{"formula": "Y2HfP3(100) slab", "sg": "I4/mmm", "case": "slab thickness = 11.6 Å", "xc": "r2SCAN+SOC", "DOS near EF (about ±0.2 eV) [states/eV per atom]": 0.297}
{"formula": "Ti3Sb(311) slab", "sg": "Pm-3m", "case": "slab thickness = 12.4 Å", "xc": "SG4", "DOS near EF (about ±0.2 eV) [states/eV per atom]": 1.278}
{"formula": "Sc5SiTe4(100) slab", "sg": "I4/m", "case": "slab thickness = 4.5 Å", "xc": "r2SCAN+D3(BJ)-ATM", "DOS near EF (about ±0.2 eV) [states/eV per atom]": 0.678}
{"formula": "LaIrSn3(100) slab", "sg": "I4mm", "case": "slab thickness = 4.8 Å", "xc": "HSE06 hybrid DFT", "DOS near EF (about ±0.2 eV) [states/eV per atom]": 0.674}
{"formula": "Rh3Al4", "sg": "R-3m", "xc": "SCAN+rVV10", "DOS near EF (about ±0.2 eV) [states/eV per atom]": 0.462}
{"formula": "HfTaAg(110) slab", "sg": "P4/nmm", "case": "slab thickness = 14.4 Å", "xc": "r2SCAN+D3(BJ)", "DOS near EF (about ±0.2 eV) [states/eV per atom]": 0.829}
{"formula": "Ti2Au(001) slab", "sg": "I4/mmm", "case": "slab thickness = 11.1 Å", "xc": "vdW-DF-cx", "DOS near EF (about ±0.2 eV) [states/eV per atom]": 1.581}
{"formula": "NbNiSn", "sg": "F-43m", "xc": "r2SCAN-L", "DOS near EF (about ±0.2 eV) [states/eV per atom]": 1.271, "average Fermi velocity [10⁵ m/s]": 2.193}
{"formula": "BaPt2Zn2(100) slab", "sg": "I4/mmm", "case": "slab thickness = 6.5 Å", "xc": "AM05", "remark": "doubtful", "DOS near EF (about ±0.2 eV) [states/eV per atom]": 0.323}
{"formula": "Hf3Zn2In", "sg": "P4/mmm", "case": "(101) surface, 11.7 Å film", "xc": "mBEEF", "DOS near EF (about ±0.2 eV) [states/eV per atom]": 1.020}
{"formula": "Zr3RuFe2", "sg": "P4/mmm", "xc": "DFT (PBEsol)", "DOS near EF (about ±0.2 eV) [states/eV per atom]": 0.493, "degree of spin polarisation around EF [%]": 32.18, "arithmetic mean of the Voigt and Reuss shear moduli [GPa]": 67.40, "isotropic Young's modulus in the Voigt–Reuss–Hill (VRH) scheme [GPa]": 179.7, "elastic constant C11 [GPa]": 308.3, "elastic constant C12 [GPa]": 115.9}
{"formula": "V5Cr3(110) slab", "sg": "P4/mmm", "case": "slab thickness = 10.2 Å", "xc": "HSE12s", "DOS near EF (about ±0.2 eV) [states/eV per atom]": 0.671}
{"formula": "ScZrRuCo", "sg": "P4mm", "xc": "r2SCAN meta-GGA", "DOS near EF (about ±0.2 eV) [states/eV per atom]": 0.376, "average Fermi velocity [10⁵ m/s]": 4.624, "degree of spin polarisation around EF [%]": 30.70}
{"formula": "V4AuCuC2(11-20) slab", "sg": "P-6m2", "case": "slab thickness = 7.2 Å", "xc": "r2SCAN meta-GGA", "DOS near EF (about ±0.2 eV) [states/eV per atom]": 0.836}
{"formula": "TaNiGe(100) slab", "sg": "Pnma", "case": "slab thickness = 9.3 Å", "xc": "DFT (PBEsol)", "DOS near EF (about ±0.2 eV) [states/eV per atom]": 0.919}
{"formula": "TiCo", "sg": "Pnma", "case": "(010) surface, 8.1 Å film", "xc": "HSE06 hybrid DFT", "DOS near EF (about ±0.2 eV) [states/eV per atom]": 0.404}
{"formula": "CaNi2P4(100) slab", "sg": "Fddd", "case": "slab thickness = 3.8 Å", "xc": "DFT-LDA", "DOS near EF (about ±0.2 eV) [states/eV per atom]": 0.413}
{"formula": "Pt4Au5", "sg": "I4/mmm", "case": "(110) surface, 6.0 Å film", "xc": "HSE06 hybrid DFT", "DOS near EF (about ±0.2 eV) [states/eV per atom]": 0.470}
{"formula": "Zr2Ni3Sn2", "sg": "R3m", "case": "(11-20) surface, 10.9 Å film", "xc": "r2SCAN meta-GGA", "DOS near EF (about ±0.2 eV) [states/eV per atom]": 0.660}
{"formula": "SmOF(0001) slab", "sg": "R-3m", "case": "slab thickness = 12.8 Å", "xc": "r2SCAN meta-GGA", "remark": "doubtful: the cells may be in different spin or electronic states, so their differences needn't come from the stated change", "DOS near EF (about ±0.2 eV) [states/eV per atom]": 0.908}
{"formula": "Hf2In5", "case": "(100) film, about 10 Å thick, with Zn for the outermost In", "xc": "rev-vdW-DF2", "DOS near EF (about ±0.2 eV) [states/eV per atom]": 0.771}
{"formula": "BaCu2Al", "sg": "Pmmn", "xc": "DFT (PBEsol)", "DOS near EF (about ±0.2 eV) [states/eV per atom]": 0.603}
{"formula": "Pd2Te", "case": "(001) surface slab, roughly 12 Å in thickness, outermost Pd sites occupied by Pt", "xc": "SCAN+rVV10", "DOS near EF (about ±0.2 eV) [states/eV per atom]": 0.451}
{"formula": "Rh4NiZn", "sg": "C2/m", "xc": "vdW-DF3-opt2", "DOS near EF (about ±0.2 eV) [states/eV per atom]": 1.492}
{"formula": "MnNi2", "case": "(001) surface slab, parent-cubic {100} orientation, thickness of about 11 Å, with replacement of the outermost manganese by palladium", "xc": "r2SCAN meta-GGA", "DOS near EF (about ±0.2 eV) [states/eV per atom]": 0.830, "degree of spin polarisation around EF [%]": -58.61, "largest local spin magnetic moment μ_spin [Bohr magnetons]": 3.648}
{"formula": "MgScNi", "sg": "P4/mmm", "xc": "TASK", "DOS near EF (about ±0.2 eV) [states/eV per atom]": 0.579}
{"formula": "InSn3Bi(100) slab", "sg": "P21/m", "case": "slab thickness = 7.7 Å", "xc": "HSE12s+SOC", "remark": "doubtful", "DOS near EF (about ±0.2 eV) [states/eV per atom]": 0.399}
{"formula": "HfIrCoAl", "sg": "F-43m", "case": "(110) surface, 6.5 Å film", "xc": "vdW-DF-cx", "DOS near EF (about ±0.2 eV) [states/eV per atom]": 0.654, "largest local spin magnetic moment μ_spin [Bohr magnetons]": 0.002}
{"formula": "Ag4SnSb(110) slab", "sg": "P4/mmm", "case": "slab thickness = 10.5 Å", "xc": "HSE06 hybrid DFT", "DOS near EF (about ±0.2 eV) [states/eV per atom]": 0.240}
{"formula": "Ni4AgS8(001) slab", "sg": "F-43m", "case": "slab thickness = 14.4 Å", "xc": "DFT (PBEsol)", "DOS near EF (about ±0.2 eV) [states/eV per atom]": 0.471}
{"formula": "LaSc5Zn4", "case": "(101) film, about 10 Å thick (on the ordered crystal's own axes), with Hf for the outermost Sc", "xc": "HISS", "DOS near EF (about ±0.2 eV) [states/eV per atom]": 0.574}
{"formula": "Pt2Se3Te", "sg": "Pm", "case": "two-dimensional structure, 3L", "xc": "r2SCAN-L", "DOS near EF (about ±0.2 eV) [states/eV per atom]": 0.186}